DFT results

When CsLuTe2 (space group P63/mmc) is calculated with r2SCAN+rVV10, the energy offset between the first and second valence bands is 0.00 eV.
When CaPt2SnSi (space group P4/nmm) is calculated with r2SCAN meta-GGA, the interband contribution to ε2 at 0.5 eV is 37, the interband contribution to ε2 at 0.75 eV is 35, the interband contribution to ε2 at 1 eV is 36, the interband contribution to ε2 at 1.25 eV is 36, the interband contribution to ε2 at 1.5 eV is 22 and the interband contribution to ε2 at 2 eV is 14.
We ran r2SCAN meta-GGA on iron sulfide (Fe3S8) (space group R-3) and found that its ΔEf is -0.3 eV/atom.
When intermetallic Sr7La (space group Fm-3m) is calculated with r2SCAN meta-GGA (remark: metallic, and in good metals electrons carry most of the heat), the K/μ is 1.65, the longitudinal wave velocity is 2.92 km/s, the vt is 1.69 km/s, the mean acoustic wave velocity is 1.88 km/s, the ΘD is 147 K and the minimum lattice thermal conductivity κ_min is 0.24 W/(m K).
We ran r2SCAN meta-GGA on LiCuMgF6 (space group P42nm) and found that its copper 3d occupation number per atom is 8.7, its VBM-referenced center of mass of the occupied Cu 3d partial DOS is -3.02 eV, its fluorine 2p occupation number per atom is 5.7 and its VBM-referenced center of mass of the occupied F 2p partial DOS is -1.78 eV.
We ran r2SCAN meta-GGA on intermetallic Zr3NiAu2Al3 (space group P-62m) and found that its ρλ along the worst axis is 60.2 ×10⁻¹⁶ Ω m².
When intermetallic MgHf4Zn (space group P4/mmm) is calculated with r2SCAN meta-GGA, the average QTAIM atomic volume of Mg is 9.1 Å3, the average QTAIM atomic volume of Hf is 23.7 Å3 and the average QTAIM atomic volume of Zn is 19.9 Å3.
When palladium platinum germanide (PdPtGe2) (space group Pmc2_1) is calculated with r2SCAN meta-GGA, the interband contribution to ε2 at 0.5 eV is 47, the interband contribution to ε2 at 0.75 eV is 44, the interband contribution to ε2 at 1 eV is 26, the interband contribution to ε2 at 1.25 eV is 22, the interband contribution to ε2 at 1.5 eV is 23 and the interband contribution to ε2 at 2 eV is 22.